When Y3Rh4Si4 (space group Immm) is calculated with r2SCAN, the density of electronic states at εF is 0.46 per eV per atom.
We ran r²SCAN+rVV10 on Ba₂GaSnN (space group P2₁/m) and found that its bulk resistivity times mean free path along the axis where the product is largest is 876 ×10⁻¹⁶ Ω m².
We ran r²SCAN + spin-orbit coupling on Ca7TaSi2N9 (space group P21/m) and found that its VB spin splitting is 0.00 meV, its VB spin-splitting coefficient α is 0.00 eV Å, its conduction-band spin splitting is 0.00 meV and its CB spin-splitting coefficient α is 0.00 eV Å.
When TaFe₂Ru (space group F4̄3m) is calculated with r2SCAN, the N(EF) with SOC is 0.28 per eV per atom and the cohesive energy per atom with spin-orbit coupling (SOC) is 5.86 eV atom⁻¹.